First-principles data

wurtzite AlN doped with 8.33% Y on the cation sites, with the dopants aligned in continuous columns along the c axis, stress-free, Al44Y4N48 cell; DFT-HSE06 (remark: not checked against measurements); a-axis lattice constant: 3.163 Å; c lattice parameter: 5.021 Å
rutile-phase TiO2 with 1 substitutional Ge on the Ti sublattice per 8-formula-unit supercell, (101) film clamped to the lattice of RuO2, space group P-1, the ideal rutile cell's axes; r2SCAN+rVV10 (remark: not checked against measurements); a-axis lattice constant: 4.597 Å; b: 4.466 Å; unit cell parameter c: 2.953 Å; formula-unit volume: 30.31 Å^3; largest deviation of α, β or γ from 90°: 0.5 deg